Q: What does TM give for Cl substituting for N (site 3 of 4) in Ta3W3C2N4 [P3m1] (1 in 16) (remark: doubtful: it includes the strain energy of another functional's geometry)?
A: The ΔE_sub is 6.03 eV.

Task: estimate the r2SCAN result for D022 TiAl3 [I4/mmm].
Answer: a-axis length 3.823 Å and c-axis lattice parameter 8.566 Å
Experiment gives it a = 3.85, c = 8.6 Å (TiAl3 type (DO22)).

Q: What does PBEsol give for the (110) surface of MgYHgTl [F-43m] (15.3 Å film)?
A: The workfunction is 3.88 eV.

Task: estimate the r2SCAN result for a Sc-on-Co substitution (Sc_Co) in Co2B [#140] (site fraction 1/16).
Answer: near-Fermi-level density of states (DOS, window half-width ≈ 0.4 eV) 0.643 states/eV per atom, spin polarization near EF -55.95 %, total spin moment ms of the cell 17.66 μ_B and largest local magnetic moment (spin contribution) 1.622 μ_B

Q: What does HSE06 give for a film with its surfaces parallel to the (001) planes of Y6Ru5Ag (slab thickness ca. 7 Å, Miller indices {110} in the underlying cubic lattice, Fe substitution at the outermost Ru positions)?
A: The near-Fermi-level density of states (DOS, window half-width ≈ 0.2 eV) is 0.534 states/eV per atom, the spin polarization near EF is -16.72 % and the largest local magnetic moment (spin contribution) is 2.875 μ_B.

Task: estimate the r2SCAN+SOC result for the (110) surface of Pd5Ge [C2/m] (13.3 Å film) (remark: doubtful: it includes the strain energy of another functional's geometry).
Answer: specific surface energy 1.43 J/m²

Q: What does HSE06 give for Sr2MnSi2O7 [P-421m]?
A: The calculated largest eigenvalue gap in the neighborhood of the Fermi level is 3.954 eV, the calculated energy of the lowest unoccupied state relative to the highest occupied state is 3.954 eV and the largest local magnetic moment (spin contribution) is 4.257 μ_B.

Q: What does HISS give for B-type Lu2O3(100) surface (11.2-Å-thick slab)?
A: The IP is 6.82 eV.

Task: estimate the r2SCAN+D3(BJ) result for a neutral Pt-on-Mg antisite in MgPt3O8 [R-3m] (48-atom cell).
Answer: largest local magnetic moment (spin contribution) 0.094 μ_B

Task: estimate the AM05 result for Mn3Si [Fm-3m] (remark: doubtful).
Answer: magnetization M 0.27 μ_B/atom

Q: What does rVV10 give for Pd5BiSe2 [I4/mmm]?
A: The lowest zone-center optical phonon frequency (negative if imaginary) is 58.22 1/cm.

Task: estimate the vdW-DF2 result for ordered NiGa0.8Al0.2(110) surface [#123] (8.2-Å-thick slab).
Answer: workfunction 4.96 eV

Task: estimate the HSE06 result for Hf2TiGeO8 [#10].
Answer: a-axis length 4.668 Å, lattice constant b 3.073 Å and c-axis lattice parameter 9.339 Å

Task: estimate the GFN1-xTB (tight binding) result for Pb4STe3 [C2/m].
Answer: average volume per atom 28.2 Å^3/atom

Task: estimate the HSE06 result for a neutral missing Si atom (v_Si) (next to 4 Si) in ordered Ge2.5Si2.5C [#156] (simulation box of 36 atoms).
Answer: calculated energy of the lowest unoccupied state relative to the highest occupied state 0.000 eV

Q: What does r2SCAN+SOC give for the (100) surface of TiRu4Ge3 [I4/mmm] (10.6 Å film)?
A: The workfunction is 4.73 eV.

Task: estimate the HSE03 result for a Cu-on-Pd substitution (Cu_Pd) in YPdZnGe2 [#119] (site fraction 1/5).
Answer: near-Fermi-level density of states (DOS, window half-width ≈ 0.4 eV) 0.183 states/eV per atom

Task: estimate the PBEsol result for a Sn-on-Y substitution (Sn_Y) in pyrochlore Y2Ru2O7 (site fraction 1/8) (remark: doubtful).
Answer: a-axis length 10.06 Å and avg. dopant–NN distance (8 neighbors) 2.336 Å

Q: What does MACE-MPA-0 (machine-learned potential) give for a neutral Fe-on-Zr antisite in ZrFe4P2 [P42/mnm] (28-atom cell, from the pure elements)?
A: The formation enthalpy is 3.67 eV.

Q: What does PET-OMat-S (machine-learned potential) give for PdCo2Ge2 [#127] (remark: without LO-TO splitting)?
A: The highest optical phonon frequency at Γ is 298 1/cm.

Q: What does LDA give for AlGaP2Te4Se4 [#1] (remark: doubtful: it relaxed to a cell whose proportions differ from the given one's by over 8%)?
A: The directionally averaged hole effective mass (harmonic mean) is 0.284 m_0 and the alloy formation enthalpy from the P1 parent compounds AlPTe2Se2 and GaPTe2Se2 is 0.072 meV per atom.

Q: What does PBEsol give for Ti2PtAl3 [#194]?
A: The average volume per atom is 15.4 Å^3/atom.

Q: What does HSE06 give for Mg3MnO4 [#139] (remark: not the ground state)?
A: The magnetization M is 0.62 μ_B/atom.

Task: estimate the r2SCAN+D3(BJ)+SOC result for Y4PdAg2Ga(10-10) surface [#166] (4.3-Å-thick slab) (remark: doubtful: it includes the strain energy of another functional's geometry).
Answer: specific surface energy 1.39 J/m²

Task: estimate the HSE06 result for Al2W5 [#166].
Answer: near-Fermi-level density of states (DOS, window half-width ≈ 0.4 eV) 0.513 states/eV per atom

Task: estimate the PBEsol result for Cd2SnGeAs4 [I-42m].
Answer: lowest zone-center optical phonon frequency (negative if imaginary) 42.06 1/cm

Q: What does r2SCAN give for Zr3Co2Cu3(10-10) surface [#189] (17.0-Å-thick slab)?
A: The average nearest-neighbor distance ⟨dNN⟩ is 2.550 Å, the slab thickness between the outermost nuclei is 15.63 Å and the separation of the closest pair of atoms is 2.474 Å.

Q: What does r2SCAN give for Mg substituting for Sr in BaSr2Ca3 [P4/mmm] (1 in 8)?
A: The ΔE_sub is 0.08 eV.

Task: estimate the r2SCAN result for a neutral missing Ge atom (v_Ge) (next to 3 Ir) in Mg4IrPdGe2 [#187] (simulation box of 32 atoms).
Answer: near-Fermi-level density of states (DOS, window half-width ≈ 0.4 eV) 0.293 states/eV per atom

Q: What does SCAN0 give for a neutral O interstitial in In7GaAs6Sb2 [Pm] (32-atom cell) (remark: doubtful)?
A: The calculated largest eigenvalue gap in the neighborhood of the Fermi level is 0.648 eV and the calculated energy of the lowest unoccupied state relative to the highest occupied state is 0.648 eV.

Task: estimate the HSE06 result for a Mn-on-B substitution (Mn_B) in Mg3BN3 [#123] (site fraction 1/8) (remark: doubtful: the moment doesn't fit the electron count, so bands are partly filled on this k-mesh).
Answer: calculated largest eigenvalue gap in the neighborhood of the Fermi level 1.722 eV, calculated energy of the lowest unoccupied state relative to the highest occupied state 0.000 eV, total spin moment ms of the cell 1 μ_B and largest local magnetic moment (spin contribution) 1.230 μ_B

Q: What does r2SCAN+D3(BJ) give for a free-standing 2D crystal of CuZnBi [#63] (1L)?
A: The ΔEf is 0.10 eV atom⁻¹.